Calculated properties

With DFT (PBEsol), we obtain for Mg2Mn2S3Se (Cm, #8) (uniaxial [001] strain of +1%) a conduction-band effective mass of 1.36 m_0.
With AM05, we obtain for La2CrAlO6 (lanthanum chromium aluminum oxide) (P4/mmm, #123) (remark: not the ground state) a conduction-band effective mass of 0.64 m_0.
With r2SCAN+D3(BJ), we obtain for C4H5BrClN3 (P-1, #2) (+1.5% (001) biaxial strain) (remark: doubtful) a conduction-band effective mass of 3.57 m_0.
With HSE06+D3(BJ), we obtain for C2N2O6S2 (C2/c, #15) (at 6 gigapascals) a conduction-band effective mass of 2.79 m_0.
With DFT (PBEsol), we obtain for C13H11Br2N2Sb (Cm, #8) (+2% (001) biaxial strain, out-of-plane dimension fixed) (remark: doubtful) a conduction-band effective mass of 3.67 m_0.
Calculations on Pb3In2O6 (lead indium oxide) (I4/mmm, #139) with vdW-DF-cx (remark: doubtful) yield a conduction-band effective mass of 0.52 m_0.
Calculations on C2H3AgClN (P21/m) with SG4 yield a conduction-band effective mass of 2.18 m_0.
With PBEsol+SOC, we obtain for thallium(I) hexafluoroantimonate (TlSbF6) (R-3, #148) (at the lattice parameters of TlUF6) a conduction-band effective mass of 0.98 m_0.
With HSE06 hybrid DFT, we obtain for Cl4H2Si2 (P2_1/c, #14) (uniaxial [001] strain of +1.5%) (remark: doubtful) a conduction-band effective mass of 1.69 m_0.
With HSE06 hybrid DFT, we obtain for Ga2HgO2Se2 (P1, #1) a conduction-band effective mass of 0.18 m_0.
With MGGAC, we obtain for BeGe2N4Zn (Ama2, #40) a conduction-band effective mass of 0.25 m_0.
Calculations on CaBaTi2O6 (P4mm) with r2SCAN meta-GGA (remark: doubtful) yield a conduction-band effective mass of 0.67 m_0.
With r2SCAN meta-GGA, we obtain for BaSrCu2O8 (P1) (remark: doubtful) a conduction-band effective mass of 1.87 m_0.
With LAK, we obtain for Ga2SeSTe (Cc) (+4.5% shear strain between [010] and [001]) (remark: doubtful) a conduction-band effective mass of 0.45 m_0.
Calculations on AuScTe2 (I-42d) with r2SCAN meta-GGA yield a conduction-band effective mass of 0.66 m_0.
Calculations on As8GeMg4Sn3 (P1, #1) with mBEEF yield a conduction-band effective mass of 0.11 m_0.